First-principles data

When AgRhSe4 (space group P2/m) is calculated with r²SCAN, the principal EFG component V$_{zz}$ at the Ag site is 7.34 ×10²¹ V/m², the quadrupole asymmetry parameter for silver is 0.30, the principal EFG component V$_{zz}$ at the Rh site is 2.69 ×10²¹ V/m² and the quadrupole asymmetry parameter for rhodium is 0.56.